Q: What does rev-vdW-DF2//r2SCAN+rVV10 give for the reaction Hf* + 4 F* + Hdmae(g) → Hf vacancy + HfF3(dmae)(g) + HF(g) (dmae = 2-dimethylaminoethoxide) at a top Hf atom (originally bonded to 6 F; already out on the surface, 6.3 Å from its lattice site) on fluorinated monoclinic HfO2(-111), with 18.3 F per nm² (in a rebuilt form of the surface, 1.31 nm² cell) (remark: r2SCAN+rVV10 missed its lab check on which materials etch; the surface has many rebuilt forms, and lower ones may exist; the surface is metastable, as it has a lower form)?
A: The overall reaction energy per removed atom is 1.77 eV.

Q: What does RPBE//r2SCAN+rVV10 give for the etch reaction LiF(s) + PEt3(g) → LiF(PEt3)(g) of LiF bulk phase (Fm-3m) (remark: only r2SCAN+rVV10 has a lab check's verdict)?
A: The overall reaction energy per removed atom is 1.67 eV.

Task: estimate the r2SCAN+rVV10 result for the etch reaction GaF3(s) + N2H4(g) → GaF3(N2H4)(g) of bulk GaF3 (R-3c).
Answer: overall reaction energy per removed atom 1.13 eV

Q: What does ωB97M-V//r2SCAN+rVV10 give for the reaction Hf* + 4 F* + 3 H(Me2amd)(g) → Hf vacancy + HfF(Me2amd)3(g) + 3 HF(g) (Me2amd = N,N'-dimethylacetamidinate) at a top Hf atom (originally bonded to 6 F) on HfF4(-111) surface (cell area 1.78 nm²) (remark: r2SCAN+rVV10 missed its lab check on which materials etch)?
A: The overall reaction energy per removed atom is 4.04 eV.

Task: estimate the rev-vdW-DF2//r2SCAN+rVV10 result for the reaction Al* + 3 F* + 2 Htfac(g) → AlF(tfac)2(g) + 2 HF(g) (tfac = trifluoroacetylacetonate) at the added Al atom (originally bonded to 5 F) on α-AlF3(01-12) with one added AlF3 unit (1.92 nm² cell) (remark: r2SCAN+rVV10 missed its lab check on which materials etch).
Answer: overall reaction energy per removed atom 2.03 eV

Q: What does HSE06-D3(BJ)//r2SCAN+rVV10 give for the etch reaction 1/2 Y2O3(s) + 3 HCl(g) + 2 THF(g) → YCl3(THF)2(g) + 1.5 H2O(g) of Y2O3 bulk phase (Ia-3) (remark: only r2SCAN+rVV10 has a lab check's verdict)?
A: The overall reaction energy per removed atom is -1.48 eV.

Task: estimate the HSE06-D3(BJ)//r2SCAN+rVV10 result for the reaction Zr* + 4 F* + CH3CN(g) → ZrF4(CH3CN)(g) at the added Zr atom (originally bonded to 6 F) on (100) surface of β-ZrF4 with one ZrF4 unit added (cell area 1.54 nm²) (remark: not checked against measurements).
Answer: overall reaction energy per removed atom 0.88 eV

Task: estimate the RPBE//r2SCAN+rVV10 result for the etch reaction PbF2(s) + 2 HCOOH(g) → Pb(HCOO)2(g) + 2 HF(g) of PbF2 bulk phase (Fm-3m) (remark: only r2SCAN+rVV10 has a lab check's verdict).
Answer: overall reaction energy per removed atom 1.28 eV

Q: What does RPBE//r2SCAN+rVV10 give for the reaction Hf* + 4 F* + CH4(g) → Hf vacancy + HfF3(CH3)(g) + HF(g) at a top Hf atom (originally bonded to 6 F) on HfF4(-111) surface (cell area 1.78 nm²) (remark: r2SCAN+rVV10 missed its lab check on which materials etch)?
A: The overall reaction energy per removed atom is 3.36 eV.

Q: What does RPBE//r2SCAN+rVV10 give for the reaction Zn* + 2 F* + HCOOH(g) → ZnF(HCOO)(g) + HF(g) at the added Zn atom (originally bonded to 5 F) on ZnF2(110) slab with one more ZnF2 unit (cell area 1.65 nm²) (remark: r2SCAN+rVV10 missed its lab check on which materials etch)?
A: The overall reaction energy per removed atom is 0.71 eV.

Q: What does r2SCAN+rVV10 give for the reaction Al* + 3 HCl(g) + 2 CH3CN(g) → Al vacancy holding 3 H + AlCl3(CH3CN)2(g) at a top Al atom (originally bonded to 3 O) on bare α-Al2O3(0001) (1.37 nm² cell) (remark: not checked against measurements)?
A: The overall reaction energy per removed atom is -3.13 eV.

Task: estimate the HSE06-D3(BJ)//r2SCAN+rVV10 result for the etch reaction MnCl2(s) + HI(g) → MnClI(g) + HCl(g) of bulk MnCl2 (R-3m) (remark: only r2SCAN+rVV10 has a lab check's verdict).
Answer: overall reaction energy per removed atom 2.25 eV